Q: What does r2SCAN+rVV10 give for the reaction Sn-O-H* + InMe3 → Sn-O-InMe2* + CH4 (next cycle's ligand exchange; following O-H* + SnCl4 → O-SnCl3* + HCl and then O-SnCl3* + H2O → O-SnCl2(OH)* + HCl and then O-SnCl2(OH)* + H2O → O-SnCl(OH)2* + HCl and then O-SnCl(OH)2* + H2O → O-Sn(OH)3* + HCl; the grafted Sn is bonded to one O and one OH of the surface) on α-cristobalite SiO2(101) with 4.9 single silanols per nm² (1.63 nm² cell) (remark: other bonds change too; the starting surface has a lower form)?
A: The d(In–O) of the new bond in the product is 2.40 Å.